Fe9O10 (P-1), gap: own, wavelength: 633, thickness: 200 by r²SCAN+U → computed energy of the absorption threshold above the fundamental gap 0.13 eV, index of refraction n for 633 nm light 2.12, birefringence Δn at 633 nm 0.678
HfMg2O4 (C2/m) by r2SCAN → mass density 5.42 g/cm³, formation energy ΔE_cp relative to the most competing phases 90 meV/atom, E_coh 6.26 eV atom⁻¹
CdRh4Tm3 (R-3m) by r2SCAN (remark: 4f moments left out) → net magnetization 0.00 μB/atom
Al6CoGe2 (P-62m), (11-20) facet, treated as non-magnetic by r²SCAN+rVV10 → specific surface energy 1.23 J/m^2
Ag2GeHgS3Te (P1), gap: own, wavelength: 2000, thickness: 500 by r²SCAN with independent particles and r²SCANh's gap, where absorption reaches 1 per μm → photon energy at which the absorption coefficient reaches 1 μm⁻¹ 1.41 eV
B2CrInO6 (R-3) by r2SCAN → MFP below which phonons contribute 50% of κ_lat at 300 K (r²SCAN, BTE) 105.0 nm, four-phonon contribution to the total scattering rate of heat-carrying phonons at 300 K (BTE, r2SCAN) 3.2 %, relative increase in r²SCAN κ_lat at T = 300 K on removing phonon-isotope scattering 0.9 %
Hf2Pt3Zn (P-3m1) by r2SCAN → computed band-gap energy 0.00 eV
Er2ZnGe4 (Amm2), (113) surface by r²SCAN+rVV10 → specific surface energy 0.91 J/m^2
Ag2MgS4Si (I-42m) by r²SCANh → ε_s 7.4
orthorhombic lanthanum indate (Pnma) by strained cells' levels (r²SCAN, without spin-orbit coupling) → deformation potential constant E_1 for electrons 7.4 eV
MoN3Y (C2/c) by r2SCAN → ε_∞ (r2SCAN) 7.18
As2BaGa2 (P2_1/c) by MPB, on r²SCAN+rVV10 with the gap of HSE06 → shortest anomalous-dispersion wavelength λ_min of a waveguide 823 nm
Ga2Se5 (C2/c) by r²SCAN, over all directions → effective mass of electrons 0.66 m₀
RbTbTe2 (R-3m) by r2SCAN → largest principal value of the r2SCAN BTE lattice thermal conductivity tensor at 300 K 2.66 W/mK, relative increase in r²SCAN κ_lat at T = 300 K on removing phonon-isotope scattering 0.97 %
AsSe3Te (P2_1/m), (100) facet by r²SCAN+rVV10 (remark: perhaps lowered by a distortion) → specific surface energy 0.18 J/m^2
AlCdGaS4 (I-4) by PBEsol, with HSE06's band energies → share of electron resistivity from LA and TA phonon scattering (nearest 5%) 5 %, momentum relaxation time τ_m of electrons 33 fs, electron mobility μ_e along the most favorable axis, from full electron–phonon matrix elements 230 cm²/(V s), magnitude of the thermoelectric power α for electron doping of 10¹⁸ cm⁻³ within that model 280 μV K⁻¹, conduction-band density-of-states mass from the HSE06 band structure 0.25 m₀, basal-plane electron mobility (tetragonal, trigonal or hexagonal crystal) 230 cm²/(V s)
L21 AlCo2Zr by r²SCAN+DMFT at 600 K with a fixed double counting → relative change in resistivity for a tenfold reduction in the assumed scattering rate 44 %, κ_el (DMFT, PM phase, T = 600 K) 12.7 W/mK
chalcopyrite-type zinc silicon phosphide by r2SCAN → mean atomic volume 18.9 Å³ per atom
I2OPa (R3m) by r²SCAN+rVV10 → G-modulus 22 GPa, elastic modulus (E) 56 GPa
As2SeY3 (Immm) by linear response in PBEsol → electron-phonon coupling constant 0.22
CuInSiTe4 (I-4) by r2SCAN → bulk modulus 32 GPa
Bi2MoO6 (Aea2) by HSE06 → net magnetization 0.00 μB/atom
Mg4CdS5 (I-4m2) by r2SCAN → largest squared coupling factor of the longitudinal thickness mode 2.0 %, maximum longitudinal piezoelectric strain coefficient 5.8 pC/N, piezoelectric coefficient e_33 along the direction of its maximum 0.35 C/m², maximum effective transverse piezoelectric coefficient e31,f 0.32 C/m², maximum piezoelectric voltage constant g_33 92.3 mV m/N, maximum energy harvesting figure of merit e31,f²/ε 1.7 GPa
FeNi6 (R-3) by r2SCAN → formation energy per atom -0.05 eV atom⁻¹